First-principles data

Calculations on OsY2LiO6 (space group P2_1/c, no. 14) with SevenNet-0 (machine-learned potential) (remark: without LO-TO splitting) yield a highest zone-center phonon of 666 cm⁻¹.
With MACE-MPA-0 (machine-learned potential), we obtain for ULi4O5 (space group I4/m, no. 87) (+2.25% biaxial strain in the (001) plane) (remark: without LO-TO splitting) a highest zone-center phonon of 684 cm⁻¹.